Si(110) with one H on each top Si atom, etch step (*Si)(*SiH)SiBr2 + Br(g) → Si-Br-Si, with the radical bridging the two atoms whose bond has parted (Br• breaking the Si-Si chain bond; once the site has reacted with 1 HBr), surface unit cell of 1.25 nm² by rev-vdW-DF2//r2SCAN+rVV10 (remark: not checked against measurements; other bonds change too; without the halogen atom's spin-orbit coupling) → energy of reaction, separated reactants to product -1.55 eV
reaction Hf(CH3)Cp2* → HfCp2* + CH3* on Hf/N-terminated HfN(100) by rev-vdW-DF2 (remark: this method puts whole depositions too far uphill) → surface reaction energy ΔE, each adsorbate in its own cell -0.15 eV
otherwise clean Si0.5Ge0.5(001)-2×1, strained to the lattice of Si (−2.0%), reaction CH2* → CH* + H* (decomposition of an adsorbed fragment; the group's H moves to a surface Ge atom that is bonded to its site) bridging neighbouring atoms of two dimers in one row (Si and Si), 2.36 nm² cell by r2SCAN+rVV10 (remark: not checked against measurements; a state with two lone dangling bonds may have a lower, spin-polarized form; may include a dimer's change of tilt; one random arrangement of the alloy; other bonds change too; the path was followed in a higher electronic state) → reaction energy (ΔE_rxn) 0.93 eV
unpassivated Ge(111)-2×2 surface with germanium adatoms, reaction PH2C(CH3)3(g) → PH2* + C(CH3)3* (dissociative adsorption; PH2 goes to the Ge rest atom and C(CH3)3 to the Ge adatom) at an adatom and the nearest rest atom (bare Ge and bare Ge), surface cell area 1.66 nm² by HSE06-D3(BJ)//r2SCAN+rVV10 (remark: not checked against measurements; other bonds change too) → product energy referenced to the separated reactants -1.46 eV
SiH(CH3)2(a) → Si(CH3)2(a) + H(a) on the Pt(111) facet by optB88-vdW//rev-vdW-DF2 (remark: not checked against measurements) → surface reaction energy ΔE, each adsorbate in its own cell -0.96 eV
amorphous SiO2 with one OH group to six Si (modelled as Si36O75H6), reaction Si-OH + H2S → Si-SH + H2O of one molecule with one Si-OH bond, at one 1.61 Å bond picked for a low transition state, with the attacked Si bonded to 4 O, and the leaving O to 1 H and 1 Si at an angle of 125° to the bond by r2SCAN+rVV10 (remark: this method missed its lab check on reaction energies; the glass is a bond-switching model) → overall reaction energy from the separated molecule and glass to the reacted glass and gaseous by-product (negative if exothermic) 0.84 eV
unpassivated Mo(110) surface, reaction Ti(NMe2)3* → Ti(NMe2)2* + NMe2* (further dissociation; following Ti(NMe2)4 → Ti(NMe2)3* + NMe2*; the grafted Ti is bonded to four Mo of the surface), surface cell area 1.12 nm² by RPBE//r2SCAN+rVV10 (remark: not checked against measurements) → reaction energy (ΔE_rxn) 0.40 eV
reaction Ni(CH2CHCH2)(Cp)* → Ni(Cp)* + CH2CHCH2* on Al-terminated NiAl(100) by RPBE//rev-vdW-DF2 (remark: this method puts whole depositions too far uphill) → surface reaction energy ΔE, each adsorbate in its own cell -1.71 eV
amorphous SiBCN with 8% H (modelled as Si28B24N54C8H10), reaction B-C + HBr → B-Br + H-C of one molecule with one B-C bond, at one 1.63 Å bond picked for a low transition state, with the attacked B bonded to 2 N and 1 C, and the leaving C to 3 B and 1 Si at angles of 99°, 117° and 120° to the bond by r2SCAN+rVV10 (remark: this method missed its lab check on reaction energies; the glass is a bond-switching model; this glass's gap and easiest reactions may be those of defects; the molecule splits at another bond first) → energy of reaction from the separated gas molecule and glass, negative when energetically favored 0.99 eV
*CH3CH2CH2CH → *CH3CH2CH2C + *H on the Al/Ru-terminated RuAl(110) facet by RPBE//rev-vdW-DF2 (remark: not checked against measurements) → surface reaction energy ΔE, each adsorbate in its own cell -0.74 eV
the reaction HCOOH* → HCO* + OH* on Ru(0001) precovered with 1.3 chd per nm², 1.59 nm² cell, chd: 1,3-cyclohexadiene by rev-vdW-DF2 (remark: not checked against measurements; an adsorbed state may be short-lived; the search may have missed a lower arrangement of the layer) → surface reaction energy ΔE, each adsorbate in its own cell -0.57 eV
reaction Al(C2H5)2(EtCp)* → Al(C2H5)2* + (EtCp)* on Al-terminated Ni2Al3(10-11) by RPBE//rev-vdW-DF2 (remark: this method puts whole depositions too far uphill; an adsorbate's ring lies on the surface, and has nearly left its metal) → surface reaction energy ΔE, each adsorbate in its own cell -0.54 eV
Al3O3N in the amorphous state, reaction Al-N + NH3 → Al-NH2 + H-N of one molecule with one Al-N bond, local environment of one typical 2.04 Å bond: 4 O and 1 N around the attacked Al, 4 Al around the leaving N, whose remaining bonds make 108°, 117° and 124° with that bond by rev-vdW-DF2 on r2SCAN+rVV10 geometries (remark: the same calculation in r2SCAN+rVV10 missed its lab check on reaction energies; a learned potential made the glass; other bonds change too; the search is unsure in glasses with a metal; the molecule splits at another bond first) → energy of reaction from the separated gas molecule and glass, negative when energetically favored 2.02 eV
reaction Ni(CH2CHCH)(Cp)* → Ni(Cp)* + CH2CHCH* on Ni/Si-terminated NiSi(010) (axes b < a < c) by rev-vdW-DF2 (remark: this method puts whole depositions too far uphill; an adsorbate's ring lies on the surface, and has nearly left its metal) → surface reaction energy ΔE, each adsorbate in its own cell -0.84 eV
bare (0001) surface of α-Al2O3, reaction WF5* → WF4* + F* (further dissociation; following WF6 → WF5* + F*; the grafted W is bonded to three O of the surface), surface cell area 1.37 nm² by RPBE//r2SCAN+rVV10 (remark: not checked against measurements; the starting surface has a lower form) → reaction energy (ΔE_rxn) -0.70 eV, best-site reaction energy to the product, among the sites sampled -1.54 eV
the reaction H2O2* → OOH* + H* on Ir(111) precovered with 1.9 (Cp) per nm², 1.61 nm² cell by optB88-vdW//rev-vdW-DF2 (remark: not checked against measurements; an adsorbed state may be short-lived; the layer has a lower arrangement that the search missed) → surface reaction energy ΔE, each adsorbate in its own cell -0.37 eV
x = 1.75 composition of a-SiOₓ modeled by Si40O70, reaction Si-Si + NH3 → Si-NH2 + H-Si of one molecule with one Si-Si bond, at one representative 2.31 Å bond, attacked Si coordinated to 3 O and 1 Si, leaving Si coordinated to 3 O and 1 Si at 104°, 112° and 113° to that bond by PBE0-D3(BJ) on r2SCAN+rVV10 geometries (remark: the same calculation in r2SCAN+rVV10 missed its lab check on reaction energies; the glass is a bond-switching model) → energy of reaction from the separated gas molecule and glass, negative when energetically favored 0.55 eV
elementary step C2H5* → CH3* + CH2* on CoSi2(110) with mixed Co/Si termination by RPBE//rev-vdW-DF2 (remark: not checked against measurements) → surface reaction energy ΔE, each adsorbate in its own cell -0.12 eV
(101) face of α-cristobalite (SiO2) bearing 4.9 single silanols (≡Si–OH) per square nanometre, reaction O-AlMe(OiPr)* + OH → O-Al(OiPr)(CH2)* + H2O (hydrogen abstraction by a radical; following O-H* + AlMe2(OiPr) → O-AlMe(OiPr)* + CH4; the grafted Al is bonded to one O and one OH of the surface), 1.63 nm² surface cell by HSE06-D3(BJ)//r2SCAN+rVV10 (remark: not checked against measurements) → E_rxn (non-interacting reactants to non-interacting products) -0.76 eV, reaction energy from isolated reactants to adsorbed products (before desorption) -1.67 eV, E_des of the gas-phase product 0.92 eV
cleavage of CH2OH* into HCHO* and H* on the Al/Cu-terminated (101) surface of θ-phase CuAl2 by rev-vdW-DF2 (remark: not checked against measurements) → surface reaction energy ΔE, each adsorbate in its own cell -0.52 eV
CH2CHCH* → CHCHCH* + H* on δ-Ni2Si(100) (b < a < c), Ni-terminated, 15.3 Si nm⁻² precoverage, 1.05 nm² surface supercell by optB88-vdW//rev-vdW-DF2 (remark: not checked against measurements; the surface itself rearranges) → surface reaction energy ΔE, each adsorbate in its own cell 0.22 eV
the reaction TiCp2* → Ti(Cp)* + (Cp)* on N/Ti-terminated TiN(100) by optB88-vdW//rev-vdW-DF2 (remark: this method puts whole depositions too far uphill) → surface reaction energy ΔE, each adsorbate in its own cell 0.28 eV
the reaction HfI4* + SiI3* → HfI3* + SiI4* on Si-terminated HfSi(210) (axes b < c < a) by rev-vdW-DF2 (remark: this method puts whole depositions too far uphill; an adsorbate has partly split; a pose with a barely broken bond is lower) → surface reaction energy ΔE, each adsorbate in its own cell 0.43 eV
the reaction MoBr3* → MoBr2* + Br* on Si-terminated hexagonal MoSi2(10-11) by optB88-vdW//rev-vdW-DF2 (remark: this method puts whole depositions too far uphill; the surface itself rearranges) → surface reaction energy ΔE, each adsorbate in its own cell -0.42 eV